Simulation summary

| Compound | Space group | Theory | Result |
|---|---|---|---|
| NaAlH4 | I41/a | r2SCAN with spin–orbit coupling | SOC-induced valence-band spin splitting 0.00 meV; valence-band linear Rashba/Dresselhaus spin-splitting coefficient 0.00 eV Å; conduction-electron spin splitting 0.00 meV; conduction-band spin-splitting constant α 0.00 eV Å |
| C$_{15}$H$_{10}$ClFO$_{2}$S | P$\bar{1}$ | r2SCAN with spin–orbit coupling | SOC-induced valence-band spin splitting 0.00 meV; valence-band linear Rashba/Dresselhaus spin-splitting coefficient 0.00 eV Å; conduction-electron spin splitting 0.00 meV; conduction-band spin-splitting constant α 0.00 eV Å |
| Ba$_{4}$AgGaS$_{6}$ | P2$_{1}$/c | r2SCAN with spin–orbit coupling | SOC-induced valence-band spin splitting 0.00 meV; valence-band linear Rashba/Dresselhaus spin-splitting coefficient 0.00 eV Å; conduction-electron spin splitting 0.00 meV; conduction-band spin-splitting constant α 0.00 eV Å |
| Ag$_{3}$VS$_{4}$ | C2/c | r2SCAN with spin–orbit coupling | SOC-induced valence-band spin splitting 0.00 meV; valence-band linear Rashba/Dresselhaus spin-splitting coefficient 0.00 eV Å; conduction-electron spin splitting 0.00 meV; conduction-band spin-splitting constant α 0.00 eV Å |
| Ag3(PF6)F2 | C222 | r2SCAN with spin–orbit coupling | SOC-induced valence-band spin splitting 23 meV; valence-band linear Rashba/Dresselhaus spin-splitting coefficient 0.12 eV Å; conduction-electron spin splitting 0.00 meV |
| Ba$_{3}$AlN$_{3}$ | P2$_{1}$/c | r2SCAN with spin–orbit coupling | SOC-induced valence-band spin splitting 0.00 meV; valence-band linear Rashba/Dresselhaus spin-splitting coefficient 0.00 eV Å; conduction-electron spin splitting 0.00 meV; conduction-band spin-splitting constant α 0.00 eV Å |
| LaYO2Se | P21/m | r2SCAN with spin–orbit coupling | SOC-induced valence-band spin splitting 0.00 meV; valence-band linear Rashba/Dresselhaus spin-splitting coefficient 0.00 eV Å; conduction-electron spin splitting 0.00 meV; conduction-band spin-splitting constant α 0.00 eV Å |
| ScBr$_{3}$ | C2/m | r2SCAN with spin–orbit coupling | SOC-induced valence-band spin splitting 0.00 meV; valence-band linear Rashba/Dresselhaus spin-splitting coefficient 0.00 eV Å; conduction-electron spin splitting 0.00 meV; conduction-band spin-splitting constant α 0.00 eV Å |